| Crystal | Space group | Functional | Theoretical E_g [eV] |
|---|---|---|---|
| ScNiC2 | Amm2 | DFT (PBEsol) | 0.00 |